First-principles data

Within DFT-r2SCAN, an O atom (bonded to 1 In, 1 Ga and 1 Zn; 3.60 Å from the defect) at an O vacancy holding one H (charge +1; as H on metal; the missing O was bonded to 2 In and 1 Zn; nearest metals In at 2.1 Å, Zn at 2.5 Å, In at 2.6 Å, Zn at 2.9 Å and Zn at 3.7 Å) in InGaZnO₄ (amorphous, low density, 4.75 g/cm³) (remark: such values missed their lab check; a learned potential made the glass) is found to have a NQCC C_Q for ¹⁷O of 5.84 MHz and a quadrupole asymmetry parameter η of 0.24.